crystal  system  functional  remark  result
bulk BP (F-43m) in which S substitutes for 3.12% of the P (N_S = 1.3×10²¹ cm⁻³)  periodic array of neutral dopants, at the undoped r2SCAN lattice, no spin-orbit coupling  HSE06 on r2SCAN geometries  not checked against measurements  height of the Fermi level above the conduction band bottom for rigid-band doping of the pure crystal to the same free-electron density 0.310 eV; DOS(E_F) of the pristine host under equivalent rigid-band electron doping 6.9e+21 per eV per cm³
InGaZnO4 (R3m) with W on 4% of the Ga sites (4.9×10²⁰ cm⁻³)  crystal with Ga and Zn in separate layers, periodic array of neutral dopants, at the undoped r2SCAN lattice, site symmetry 3m, no spin-orbit coupling  r²SCAN  not checked against measurements; another form is close in energy, and other methods may prefer it  ε_F − ε_c 0.776 eV
F-43m InSb containing 4.5×10²⁰ cm⁻³ of Se_Sb defects (3.12% of Sb sites)  periodic array of neutral dopants, at the undoped r2SCAN+rVV10 lattice, no spin-orbit coupling  HSE06 on r2SCAN geometries  not checked against measurements; the sampled k-points may miss some valleys  E_F − E_C (undoped host with the same number of electrons in jellium) 0.973 eV
anatase TiO2 (I41/amd) with F on 3.12% of the O sites (1.8×10²¹ cm⁻³)  periodic array of neutral dopants, at the undoped r2SCAN lattice, no spin-orbit coupling  HSE06 on r2SCAN geometries  not checked against measurements  height of the Fermi level above the conduction band bottom for rigid-band doping of the pure crystal to the same free-electron density 0.495 eV; DOS(E_F) of the pristine host under equivalent rigid-band electron doping 7.6e+21 per eV per cm³